1. gaseous Ir(Me-amd)(SiH2Cl)Cl(CO), Me-amd: N,N'-dimethylacetamidinate: ωB97X-D3(BJ) μ 6.76 D
2. cassiterite (SnO2), silver substituting for tin (AgSn), charge 0, spin 1/2, about C2h symmetry, nucleus: Sn with 6 O at 2.05 to 2.09 Å, 3.71 Å from the atom with the most spin, mean of 2 alike: DD-PBE0 on HSE06 geometries (remark: the isotropic part lacks core polarization) isotropic ¹¹⁹Sn hyperfine coupling constant A_iso 14.1 MHz, anisotropic part (A∥ − a)/2 of the ¹¹⁹Sn hyperfine interaction -1.08 MHz
3. amorphous gallium zinc oxide with an atomic Ga:Zn ratio of 1:2, Zn atom (bonded to 4 O; 2.37 Å from the defect) at interstitial H (charge -1; as a hydroxyl; nearest metals Zn at 2.3 Å, Zn at 2.4 Å, Zn at 2.6 Å, Zn at 2.7 Å and Ga at 3.0 Å): r2SCAN meta-GGA (remark: not checked against measurements; a learned potential made the glass; metals trap two of the electrons, and in HSE06 such forms are almost never as stable as charge +1; includes a lasting rearrangement of the glass; without the cell's charged background, about 0.2 eV higher per unit of positive charge; with the core hole its sign may differ) initial-state zinc 1s core-electron binding energy minus its mean value in the film without defects 0.18 eV, initial-state zinc 1s core-electron binding energy minus that of the same atom without the defect 0.34 eV
4. MoO2(acac)2 adsorbed on Mo(321) precovered with 5.4 CH3 per nm², 1.67 nm² cell, acac: acetylacetonate: optB88-vdW//rev-vdW-DF2 (remark: the same calculation in rev-vdW-DF2 missed its lab check on clean surfaces; the layer rearranges into a higher form than its reference, and a lower one may exist; the search may have missed a lower arrangement of the layer) adsorbate binding energy (negative = attractive) -4.83 eV
5. amorphous indium gallium zinc oxide with an atomic ratio of In:Ga:Zn = 3:1:2, O atom (neighbours Zn at 1.96 Å (which has 5 O), In at 2.10 Å (6 O), In at 2.22 Å (6 O)), melt-quench model no. 6, without defects, 1 eV smearing, energy calibration from the experimental ZnO peak position: LAK with a full core hole on r2SCAN geometries (remark: not checked against measurements; a learned potential made the glass) oxygen K-edge photoabsorption cross section at peak 1 of 4 0.82 Mb, O K-edge XAS peak cross-section (peak 2 of 4) 0.85 Mb, O K-edge XANES intensity at the top of peak 3 of 4 (as a cross section) 0.56 Mb, peak absorption cross section σ_peak at the oxygen K edge (4th peak out of 4) 0.69 Mb
6. TaCl5 adsorbate on a clean wurtzite ZnO(10-10) slab, coverage 0.75 per nm², reacted: split into TaCl3 (on O and Zn) and 2 × Cl (on Zn), 2 Ta-Cl bonds opened: RPBE-D3//r2SCAN+rVV10 (remark: not checked against measurements; other products may be lower) reactive adsorption energy from the gas (negative if exothermic) -3.59 eV
7. β-SiC, sodium substituting for carbon (NaC), defect charge +2, spin moment 1 μ_B, off-site Na configuration, n_def = 1×10²⁰ cm⁻³, scattering by free carriers excluded: HSE06 (partly with r2SCAN force constants) + T-matrix and Boltzmann transport (remark: the same calculation in r2SCAN missed its lab check on dopants that give free carriers; the defect's scattering is probably a little low; leaves out scattering by the defect's spin or reorientation; from a small supercell, whose images affect the defect strongly; rough, as an atom is too loosely held to be harmonic) mean defect-induced phonon scattering rate at 2 THz 1.1 ns⁻¹, mean defect-induced phonon scattering rate at 3 THz 180 ns⁻¹, mean defect-induced phonon scattering rate at 4 THz 19 ns⁻¹, mean defect-induced phonon scattering rate at 6 THz 150 ns⁻¹, mean defect-induced phonon scattering rate at 8 THz 160 ns⁻¹, mean defect-induced phonon scattering rate at 12 THz 140 ns⁻¹
8. monoclinic Hf0.5Zr0.5O2 (P21/c) alloyed with La and P at 9.38% and 9.38% of the metal sites, respectively, no applied stress, one SQS realization with cell contents Hf13Zr13La3P3O64: r2SCAN+rVV10 orientationally averaged static dielectric constant, clamped cell 21.7, minimum principal value of the static relative permittivity tensor at fixed strain 18.3, middle eigenvalue of the static dielectric tensor at fixed strain 20.5, highest principal static k value at fixed strain 26.4
9. OH-terminated m-ZrO2(001) (7.5 bridging OH nm⁻²), C atom (in C3H9Si; bonded to 3 H and Si; one of 3 alike) of the adsorbed product of the step O-H* + SiMe3(NMe2) → O-SiMe3* + HNMe2, at a coverage of 0.93/nm²: r2SCAN on r2SCAN+rVV10 geometries (remark: the product may have lower forms) ground-state QTAIM charge of C -0.71 e, C Bader charge (core-hole state, incl. hole charge) -1.41 e, Bader electrons gained by the adsorbate upon core-hole creation (overestimates the charge transfer) 0.10, range of initial-state C 1s core-level shifts among like atoms (max − min) 0.07 eV
10. C diffusion along the coincidence interface of Cu(111) with W(110), matched at 10:8 surface cells, rotated by 5.3°, W strained by -0.3% and -2.3%: DFT (PBEsol) (remark: the same calculation in r2SCAN missed its lab check; an idealized interface) energy of the segregated solute minus that at its most stable site in bulk Cu -1.86 eV
11. single Pt adatom at a close-packed step of Nb(110): transition-state theory on PBEsol (remark: the same calculation in r2SCAN+rVV10 missed its lab check on barriers) terrace diffusion hop rate per path at 25 °C 370 s⁻¹, terrace diffusion hop rate per path at 100 °C 30000 s⁻¹, terrace diffusion hop rate per path at 250 °C 4.5e+06 s⁻¹, terrace diffusion hop rate per path at 400 °C 7.1e+07 s⁻¹
12. GaN, defect pair of a gallium vacancy defect and sulfur substituting for nitrogen (VGa–SN), charge -1, spin 1/2, about C1 symmetry, nucleus: Ga with 4 N at 1.93 to 1.95 Å, 1.93 Å from the atom with the most spin: r2SCAN on HSE06 geometries (remark: the isotropic part lacks core polarization; in a test radical the isotropic part was over 25% off the all-electron value) ⁶⁹Ga isotropic hyperfine coupling -107 MHz, anisotropic part (A∥ − a_iso)/2 of the ⁶⁹Ga hyperfine interaction 1.25 MHz
13. reaction Ru(C2H5)Cp(CO)2* → Ru(C2H5)(CO)2* + (Cp)* on Ru(10-15) precovered with 1.8 (Cp) per nm², lateral cell area: 1.69 nm²: rev-vdW-DF2 (remark: this method missed its lab check on clean surfaces' barriers; the barrier may be far too high, as the path may not begin at the reactant's lowest pose; DFT didn't follow the whole path) transition-state energy relative to the adsorbed reactant 1.32 eV, transition-state energy relative to the gas-phase reactant -1.82 eV
14. MFM capacitor at V = 0 (film: Pca21 Hf0.5Zr0.5O2 (001), both electrodes: TaN (111) with Ta termination), 8 cation planes thick, ordered alloy, rock-salt TaN strained to fit the film, abrupt single-domain model, polarization counted from cubic fluorite, with 1 O removed for each outermost cation at its top interface: TASK on r2SCAN+rVV10 geometries (remark: not checked against measurements; an electrode reconstructed) average electron barrier of the two contacts, poled up minus poled down -1.12 eV
15. bare Ge(100), with buckled dimers (p(2×2)), C atom (in C4H10Ga; bonded to 2 H, C and Ga; one of 2 alike) of reacted GaEt3 (split into C4H10Ga (on Ge) and C2H5 (on Ge)), coverage 0.78 per nm²: r2SCAN ΔSCF on r2SCAN+rVV10 geometries (remark: its lab check passed, but had no case like this; other products may be lower) E_B(C 1s) (adsorbate-free surface E_vac = 0, calibrated to one experimental line) 288.12 eV
16. hydroxylated α-Al2O3(0001), with 15.3 bridging OH per nm², band of the wag of CH2 bonded to two C (mixed with the bend of CH bonded to two C and Ru; C-C stretch of CH bonded to two C and Ru; one mode per cell) at the reacting site after the step O-H* + Ru(EtCp)2 → O-Ru(EtCp)* + EtCpH, 1.4 nm² cell: r2SCAN+rVV10 (remark: not checked against measurements; the product may have lower forms) infrared intensity per cell for polarization perpendicular to the surface 3.5 km/mol
17. monoclinic HfO2, iridium substituting for hafnium (IrHf), charge 0, spin 1/2, about C1 symmetry, nucleus: O with 1 Ir at 2.13 Å and 3 Hf at 2.17 to 2.32 Å, 2.13 Å from the atom with the most spin: DD-PBE0 on HSE06 geometries a_iso(¹⁷O) -6.14 MHz, ¹⁷O dipolar hyperfine coupling T (A∥ = a_iso + 2T) -3.43 MHz, quadrupolar coupling constant χ of oxygen-17 -4.18 MHz, N↑ − N↓ in the atom's Voronoi cell 0.018 electrons
18. clean RuO2(110), ordered monolayer of the sulfonic acid C8H18O3S (R-SO3H → RSO3* + H*, R = octyl, H* on a surface anion), packing density 5.1 molecules/nm², 2 per supercell: BEEF-vdW on rev-vdW-DF2 geometries (remark: not checked against measurements; r2SCAN+rVV10's magnetism here may be an artefact) WF of the uncoated surface 5.78 eV
19. Cd single atom on free-standing 1L h-BN with a 5-7-7-5 Stone-Wales defect, relaxed adsorption configuration, approached from below: r2SCAN+rVV10 (remark: this method missed its lab check; the atom heals the defect) atom height above the monolayer mid-plane -3.32 Å
20. ZrSi2 in #63, gallium substituting for zirconium (GaZr), element-rich limits at μ_i = μ_i(pure element) or where a vacancy formation energy reaches zero, other compounds neglected: RPBE on r2SCAN geometries (remark: not checked against measurements) defect formation energy of dissolved Ga, Zr-rich chemical potentials, bulk Ga reference 3.89 eV, defect formation energy of dissolved Ga, Si-rich chemical potentials, bulk Ga reference 2.23 eV
21. amorphous indium zinc oxide with an atomic In:Zn ratio of 1:2, In atom (bonded to 7 O; to 6 O without the defect; 2.68 Å from the defect) at interstitial H (charge -1; as a hydroxyl; nearest metals Zn at 2.2 Å, Zn at 2.4 Å, Zn at 2.5 Å, In at 2.7 Å and In at 2.7 Å): HSE06 on r2SCAN geometries (remark: such values missed their lab check, which had only other elements; a learned potential made the glass; metals trap two of the electrons, and in HSE06 such forms are almost never as stable as charge +1; includes a lasting rearrangement of the glass) C_Q(¹¹⁵In) -151 MHz
22. Ga2O3 in the amorphous state, O atom (neighbours Ga at 1.83 Å (which has 5 O), Ga at 1.83 Å (4 O), Ga at 1.93 Å (4 O); 2.93 Å from the defect) at an O vacancy holding one H (charge 0; as H on metal; the missing O was bonded to 3 Ga; nearest metals Ga at 1.6 Å, Ga at 1.8 Å, Ga at 2.3 Å, Ga at 3.3 Å and Ga at 3.7 Å): LAK on r2SCAN geometries (remark: not checked against measurements; a learned potential made the glass; this form is never the stable one in HSE06) Fermi contact coupling A_iso of ¹⁷O -100 MHz, principal value of A(¹⁷O) with the smallest magnitude -92.0 MHz, principal value of A(¹⁷O) with the second-largest magnitude -92.0 MHz, largest-magnitude principal value of the ¹⁷O hyperfine tensor -117 MHz
23. B solute at the Σ5(210)[001] STGB in bcc W, Γ = 1/0.90 atoms/nm²: DFT (PBEsol) (remark: only its sign in r2SCAN was checked against measurements; may depend strongly on the coverage; the fracture surfaces are metastable) solute-induced change in the work of separation per solute atom in the Rice-Wang model, lowest-energy site on either fracture surface (negative = embrittling) 0.42 eV
24. hexagonal La2O3 in #164, nickel substituting for lanthanum (NiLa), N↑ − N↓ equivalent to 2 μB at q = -1 and 1 μB at q = -2, higher-lying local minimum at q = -1: HSE06 hybrid DFT (remark: it has rearranged away from the named sites) (-/2-) charge transition level above the VBM 3.27 eV, (-/2-) charge transition level below the CBM 1.97 eV